Computed values

DFT (PBE) gives an ultrathin sheet of Ta₂SiSe₂ a density of states within about 0.2 eV of the Fermi energy of 0.347 states/eV per atom and an in-plane ⟨Y2D⟩ of 117.6 N/m.

mBJ predicts that zinc chloride (ZnCl₂) (R3̄m) (constrained to the MnCl₂ lattice) (remark: doubtful) has a mh* (harmonic average over directions) of 2.198 m_0.

DFT (PBE) gives Ruddlesden–Popper Sr₃V₂O₇ (I4/mmm) a magnetization M of 0.11 Bohr magnetons per atom.

CHGNet 0.3.0 (machine-learned potential) gives CdZnO2 (P-4m2) (-0.75% uniaxial strain along [100]) a ΔE vs. the undeformed cell of 0.190 meV/atom and a uniaxial stress (tension positive) of -0.564 GPa.

DFT (r2SCAN) gives InB₃N₂As₂ (R3m) a volume per atom of 12.4 Å^3/atom.

HSE06@PBE predicts that In4Te2SeS (Cm) has a calculated direct band gap of 1.033 eV.

DFT (PBE) predicts that B₄PAsSb₂ (Pm) has a theoretical density of 5.279 g/cm³, a mean nearest-neighbour distance of 2.069 Å, a cell length a of 4.970 Å, a b-axis lattice constant of 3.518 Å, a lattice parameter c of 7.065 Å and an angle between the a and c axes of the conventional cell of 90.06 °.

HSE06@PBE gives Li₇AgO₄ (P4̄3m) a calculated VBM–CBM gap of 3.95 eV.

DFT (PBE) gives ordered Cu₂S₀.₅Se₀.₅ (Amm2) a cell length a of 7.269 Å, a b-axis lattice constant of 4.044 Å, a lattice parameter c of 7.304 Å, a theoretical density of 5.649 g/cm³ and a mean nearest-neighbour distance of 2.274 Å.

DFT (PBE) gives potassium zinc fluoride (KZnF₃) (Pm3̄m) (constrained to the KCdF₃ lattice) an electron band mass of 0.43 m_0.

optB88-vdW gives Mn₆AuGaC₂ (P4/mmm) (+1% biaxial strain parallel to (100), zero out-of-plane strain) a magnetization M of 1.44 Bohr magnetons per atom.

PBE+D3 gives AuSbS₂ (C2/m) (at a pressure of 1 GPa) an electronic density of states at the Fermi level N(EF) of 0.227 states/eV per atom and an average Fermi velocity of 8.456 10⁵ m/s.

DFT (PBEsol) gives CaZn₂Cu₃ (Cmmm) (uniaxially strained by -1.5% along [100]) (remark: doubtful: the k-mesh, or the interpolation on it, may be too coarse) a density of states within about 0.2 eV of the Fermi energy of 0.458 states/eV per atom.

HSE06@PBE predicts that ordered MoS₀.₂₅Se₁.₇₅ (P3m1) ((0001) plane strained biaxially by +1.6%) has a calculated direct band gap of 1.402 eV.

DFT (PBE) predicts that W₂GeSiO₈ (Cmm2) has a formation enthalpy of -1.85 eV atom⁻¹.

DFT (PBE) gives HfMo₃N₄ (P4/mmm) a volume per atom of 10.6 Å^3/atom.